Computed values

Formula; Symmetry; Functional; Remark; Result
Cs3TbDy2Se6; C2/m; r2SCAN+rVV10; 4f levels left out; calculated band gap 2.08 eV
C7H7NO3; P-1; r2SCAN+rVV10; -; "electron occupation of the 2p subshell per carbon atom 2.8; barycentre of the filled part of the C 2p band referenced to the valence band edge E_v -4.60 eV; electron occupation of the 1s subshell per hydrogen atom 0.7; barycentre of the filled part of the H 1s band referenced to the valence band edge E_v -5.59 eV; electron occupation of the 2p subshell per oxygen atom 4.5; barycentre of the filled part of the O 2p band referenced to the valence band edge E_v -3.61 eV"
TbH₂Br; R3̄m, No. 166; r2SCAN+rVV10; -; bulk modulus B_0 40 GPa
RbV₅Se₈; C2/m, No. 12; HSE06; -; calculated band gap 0.00 eV